Task: estimate the ωB97X-D3(BJ) result for the gas-phase silylation MoH2Cp2 + Si2H6 → MoH(SiH3)Cp2 + SiH4.
Answer: activation entropy at 298 K and 1 bar (from separated reactants, singlet path) -157.0 J/(mol K) and zero-point contribution to the activation enthalpy (from separated reactants, singlet path) -0.1 kJ/mol

Task: estimate the ωB97X-D3(BJ) result for the protonolysis reaction Si(CH3)4(g) + HCOOH(g) → Si(CH3)3(OCHO)(g) + CH4(g).
Answer: activation entropy at 298 K and 1 bar (from separated reactants, singlet path) -163.2 J/(mol K) and zero-point contribution to the activation enthalpy (from separated reactants, singlet path) -2.9 kJ/mol

Q: What does ωB97X-D3(BJ) give for the gas-phase reaction CoCp(CO) + cyclo[NHSiH2NHSiH2] → CoH(cyclo[NSiH2NHSiH2])Cp(CO) (second reactant: a molecular model of a silazane ring of two Si; surface modeled: silicon nitride) (remark: a structure keeps a stray imaginary mode)?
A: The activation entropy at 298 K and 1 bar (from separated reactants, singlet path) is -187.4 J/(mol K) and the zero-point contribution to the activation enthalpy (from separated reactants, singlet path) is -3.0 kJ/mol.

Q: What does ωB97X-D3(BJ) give for the gas-phase reaction of Co(CO)2(NO) with NH3 giving the oxidative-addition product CoH(NH2)(CO)2(NO) (remark: spin-contaminated)?
A: The activation entropy at 298 K and 1 bar (from separated reactants, singlet path) is -142.2 J/(mol K) and the zero-point contribution to the activation enthalpy (from separated reactants, singlet path) is -4.8 kJ/mol.

Q: What does ωB97X-D3(BJ) give for the gas-phase oxidative addition Ru(CH2CHCHCH2)(CO)2 + Si2H6 → Ru(CH2CHCHCH2)(SiH3)2(CO)2?
A: The activation entropy at 298 K and 1 bar (from separated reactants, singlet path) is -179.7 J/(mol K) and the zero-point contribution to the activation enthalpy (from separated reactants, singlet path) is 6.0 kJ/mol.

Q: What does ωB97X-D3(BJ) give for the gas-phase abstraction SiHCl3 + CH3 → SiCl3 + CH4?
A: The activation entropy at 298 K and 1 bar (from separated reactants, doublet path) is -117.1 J/(mol K) and the zero-point contribution to the activation enthalpy (from separated reactants, doublet path) is 0.4 kJ/mol.

Task: estimate the ωB97X-D3(BJ) result for the gas-phase abstraction reaction of AlH(CH3)2 with CH3 to give AlH(CH2)(CH3) and CH4.
Answer: activation entropy at 298 K and 1 bar (from separated reactants, doublet path) -129.3 J/(mol K) and zero-point contribution to the activation enthalpy (from separated reactants, doublet path) -0.6 kJ/mol

Task: estimate the ωB97X-D3(BJ) result for the gas-phase protolysis CoCp(CO)2 + HCl → CoCl(CO)2 + CpH.
Answer: activation entropy at 298 K and 1 bar (from separated reactants, triplet path) -120.1 J/(mol K) and zero-point contribution to the activation enthalpy (from separated reactants, triplet path) -9.3 kJ/mol

Q: What does ωB97X-D3(BJ) give for the gas-phase reaction HfI4 + SiH(OSiH3)3 → HfHI3 + SiI(OSiH3)3 (second reactant: a molecular model of a hydride; surface modeled: silica) (remark: another of the model's groups binds in the highest saddle, which may lie too low)?
A: The activation entropy at 298 K and 1 bar (from separated reactants, singlet path) is -207.5 J/(mol K) and the zero-point contribution to the activation enthalpy (from separated reactants, singlet path) is 5.2 kJ/mol.

Q: What does ωB97X-D3(BJ) give for the gas-phase protolysis Rh(C2H4)2Cp + HI → Rh(C2H4)2I + CpH?
A: The activation entropy at 298 K and 1 bar (from separated reactants, singlet path) is -153.8 J/(mol K) and the zero-point contribution to the activation enthalpy (from separated reactants, singlet path) is 2.3 kJ/mol.

Q: What does ωB97X-D3(BJ) give for the gas-phase reaction Ru(C2H5)Cp(CO) + cyclo[NHSiH2NHSiH2] → RuH(cyclo[NSiH2NHSiH2])(C2H5)Cp(CO) (second reactant: a molecular model of a silazane ring of two Si; surface modeled: silicon nitride) (remark: a structure keeps a stray imaginary mode)?
A: The activation entropy at 298 K and 1 bar (from separated reactants, singlet path) is -175.8 J/(mol K) and the zero-point contribution to the activation enthalpy (from separated reactants, singlet path) is -2.3 kJ/mol.

Q: What does ωB97X-D3(BJ) give for the protonolysis reaction TaI5(g) + HCl(g) → TaClI4(g) + HI(g)?
A: The activation entropy at 298 K and 1 bar (from separated reactants, singlet path) is -143.2 J/(mol K) and the zero-point contribution to the activation enthalpy (from separated reactants, singlet path) is -4.8 kJ/mol.

Q: What does ωB97X-D3(BJ) give for the gas-phase reaction Si(CH3)3(N(CH3)2) + Si(OCH3)(OSiH3)3 → Si(CH3)3(OSi(OSiH3)3) + N(CH3)3 (second reactant: a molecular model of a methoxy group; surface modeled: silica)?
A: The activation entropy at 298 K and 1 bar (from separated reactants, singlet path) is -244.6 J/(mol K) and the zero-point contribution to the activation enthalpy (from separated reactants, singlet path) is 5.3 kJ/mol.

Q: What does ωB97X-D3(BJ) give for the gas-phase reaction Hf(CH3O)3Cp + cyclo[NHSiH2NHSiH2] → Hf(cyclo[NSiH2NHSiH2])(CH3O)2Cp + CH3OH (second reactant: a molecular model of a silazane ring of two Si; surface modeled: silicon nitride) (remark: a structure keeps a stray imaginary mode)?
A: The activation entropy at 298 K and 1 bar (from separated reactants, singlet path) is -207.5 J/(mol K) and the zero-point contribution to the activation enthalpy (from separated reactants, singlet path) is 0.1 kJ/mol.

Task: estimate the ωB97X-D3(BJ) result for the gas-phase abstraction Rh(cod)Cp + CH3 → Rh(cyclo[CH2CH2CHCHCH2CHCHCH])Cp + CH4 (cod: 1,5-cyclooctadiene).
Answer: activation entropy at 298 K and 1 bar (from separated reactants, doublet path) -132.8 J/(mol K) and zero-point contribution to the activation enthalpy (from separated reactants, doublet path) -3.2 kJ/mol

Task: estimate the ωB97X-D3(BJ) result for the gas-phase protolysis MoCp(CO)2(NO) + HI → MoI(CO)2(NO) + CpH.
Answer: activation entropy at 298 K and 1 bar (from separated reactants, singlet path) -160.4 J/(mol K) and zero-point contribution to the activation enthalpy (from separated reactants, singlet path) -0.7 kJ/mol

Task: estimate the ωB97X-D3(BJ) result for the gas-phase reaction HCl + Si(OH)3(Si(OH)3) → SiH(OH)3 + SiCl(OH)3 (second reactant: a molecular model of an oxygen vacancy, which is an Si-Si bond; surface modeled: silica).
Answer: activation entropy at 298 K and 1 bar (from separated reactants, singlet path) -153.7 J/(mol K) and zero-point contribution to the activation enthalpy (from separated reactants, singlet path) 3.7 kJ/mol

Task: estimate the ωB97X-D3(BJ) result for the gas-phase oxidative addition RhCp + NH3 → RhH(NH2)Cp.
Answer: activation entropy at 298 K and 1 bar (from separated reactants, triplet path) -127.7 J/(mol K) and zero-point contribution to the activation enthalpy (from separated reactants, triplet path) -5.7 kJ/mol

Task: estimate the ωB97X-D3(BJ) result for the silylation channel of the gas-phase WBr5 + Si2H6 reaction leading to W(SiH3)Br4 + SiH3Br.
Answer: activation entropy at 298 K and 1 bar (from separated reactants, doublet path) -196.7 J/(mol K) and zero-point contribution to the activation enthalpy (from separated reactants, doublet path) 12.6 kJ/mol

Task: estimate the ωB97X-D3(BJ) result for the gas-phase protolysis IrCp(CO)2 + HI → IrI(CO)2 + CpH.
Answer: activation entropy at 298 K and 1 bar (from separated reactants, singlet path) -143.0 J/(mol K) and zero-point contribution to the activation enthalpy (from separated reactants, singlet path) -1.4 kJ/mol

Task: estimate the ωB97X-D3(BJ) result for the gas-phase reaction Al(CH3CH(CH3)O)(CH3)2 + SiH(OSiH3)3 → AlH(CH3CH(CH3)O)(CH3) + Si(CH3)(OSiH3)3 (second reactant: a molecular model of a hydride; surface modeled: silica).
Answer: activation entropy at 298 K and 1 bar (from separated reactants, singlet path) -241.7 J/(mol K) and zero-point contribution to the activation enthalpy (from separated reactants, singlet path) 10.3 kJ/mol

Task: estimate the ωB97X-D3(BJ) result for the insertion SiCl(CH3)3(g) + SiH2(g) → CH3SiH2SiCl(CH3)CH3(g).
Answer: activation entropy at 298 K and 1 bar (from separated reactants, singlet path) -163.1 J/(mol K) and zero-point contribution to the activation enthalpy (from separated reactants, singlet path) 12.7 kJ/mol

Q: What does ωB97X-D3(BJ) give for the silylation channel of the gas-phase Ti(CH3)Cl3 + Si2H6 reaction leading to Ti(SiH3)Cl3 + SiH3CH3?
A: The activation entropy at 298 K and 1 bar (from separated reactants, singlet path) is -187.9 J/(mol K) and the zero-point contribution to the activation enthalpy (from separated reactants, singlet path) is 13.2 kJ/mol.

Q: What does ωB97X-D3(BJ) give for the protonolysis reaction In(CH3)3(g) + HI(g) → In(CH3)2I(g) + CH4(g)?
A: The activation entropy at 298 K and 1 bar (from separated reactants, singlet path) is -150.2 J/(mol K) and the zero-point contribution to the activation enthalpy (from separated reactants, singlet path) is 2.3 kJ/mol.

Q: What does ωB97X-D3(BJ) give for the gas-phase silylation reaction Al(N(CH3)2)3 + SiH4 → Al(N(CH3)2)2(SiH3) + HN(CH3)2?
A: The activation entropy at 298 K and 1 bar (from separated reactants, singlet path) is -124.0 J/(mol K) and the zero-point contribution to the activation enthalpy (from separated reactants, singlet path) is -1.3 kJ/mol.

Q: What does ωB97X-D3(BJ) give for the gas-phase oxidative addition IrCp(CO) + CH3OH → IrH(CH3O)Cp(CO)?
A: The activation entropy at 298 K and 1 bar (from separated reactants, singlet path) is -184.2 J/(mol K) and the zero-point contribution to the activation enthalpy (from separated reactants, singlet path) is -4.2 kJ/mol.

Q: What does ωB97X-D3(BJ) give for the gas-phase silylation Hf(CH3O)4 + Si2H6 → Hf(CH3O)3(SiH3) + SiH3OCH3?
A: The activation entropy at 298 K and 1 bar (from separated reactants, singlet path) is -183.5 J/(mol K) and the zero-point contribution to the activation enthalpy (from separated reactants, singlet path) is 9.7 kJ/mol.

Task: estimate the ωB97X-D3(BJ) result for the gas-phase abstraction MoH2Cp2 + CH3 → MoHCp2 + CH4.
Answer: activation entropy at 298 K and 1 bar (from separated reactants, doublet path) -113.8 J/(mol K) and zero-point contribution to the activation enthalpy (from separated reactants, doublet path) 3.4 kJ/mol

Q: What does ωB97X-D3(BJ) give for the gas-phase ligand exchange SiH2I2 + Al(CH3)3 → SiH2ICH3 + Al(CH3)2I?
A: The activation entropy at 298 K and 1 bar (from separated reactants, singlet path) is -189.5 J/(mol K) and the zero-point contribution to the activation enthalpy (from separated reactants, singlet path) is 9.1 kJ/mol.

Q: What does ωB97X-D3(BJ) give for the gas-phase protolysis Ni(tmeda)Cl2 + HCOOH → Ni(tmeda)(HCOO)Cl + HCl (tmeda: tetramethylethylenediamine)?
A: The activation entropy at 298 K and 1 bar (from separated reactants, triplet path) is -182.4 J/(mol K) and the zero-point contribution to the activation enthalpy (from separated reactants, triplet path) is -6.0 kJ/mol.

Q: What does ωB97X-D3(BJ) give for the gas-phase formation of TiHF3 and SiHCl2F from TiF4 and SiH2Cl2 via ligand exchange?
A: The activation entropy at 298 K and 1 bar (from separated reactants, singlet path) is -163.6 J/(mol K) and the zero-point contribution to the activation enthalpy (from separated reactants, singlet path) is 6.4 kJ/mol.

Task: estimate the ωB97X-D3(BJ) result for the gas-phase reaction RuO4 + SiH3NHSiH3 → RuO3(N(SiH3)2)(OH) (second reactant: a molecular model of an imide bridge; surface modeled: silicon nitride) (remark: spin-contaminated).
Answer: activation entropy at 298 K and 1 bar (from separated reactants, singlet path) -175.2 J/(mol K) and zero-point contribution to the activation enthalpy (from separated reactants, singlet path) -8.4 kJ/mol